## Ta4FeZn in No. 124
r2SCAN meta-GGA results
average Bader volume of Ta: 16.8 Å^3
average Bader volume of Fe: 14.5 Å^3
average Bader volume of Zn: 15.5 Å^3

## CaPt2Zn5 in No. 71
r2SCAN meta-GGA results
average Bader volume of Ca: 14.2 Å^3
average Bader volume of Pt: 25.0 Å^3
average Bader volume of Zn: 15.4 Å^3

## YNiC2 in No. 38
r2SCAN meta-GGA results
average Bader volume of Y: 13.6 Å^3
average Bader volume of Ni: 12.7 Å^3
average Bader volume of C: 11.1 Å^3

## CaLa2MnO6 in No. 148
r2SCAN+U results
average Bader volume of Ca: 10.4 Å^3
average Bader volume of La: 18.5 Å^3
average Bader volume of Mn: 6.5 Å^3
average Bader volume of O: 12.8 Å^3

## FeNiPt in No. 8
r2SCAN meta-GGA results
average Bader volume of Fe: 10.2 Å^3
average Bader volume of Ni: 10.8 Å^3
average Bader volume of Pt: 17.5 Å^3

## VFe3Rh4 in No. 51
r2SCAN meta-GGA results
average Bader volume of V: 9.6 Å^3
average Bader volume of Fe: 10.4 Å^3
average Bader volume of Rh: 16.7 Å^3

## Mg2Ir3PtSn4 in No. 115
r2SCAN meta-GGA results
average Bader volume of Mg: 7.9 Å^3
average Bader volume of Pt: 23.5 Å^3
average Bader volume of Ir: 28.2 Å^3
average Bader volume of Sn: 20.1 Å^3

## Cr2TiS4 in No. 12
r2SCAN meta-GGA results
average Bader volume of Cr: 9.9 Å^3
average Bader volume of Ti: 10.3 Å^3
average Bader volume of S: 23.2 Å^3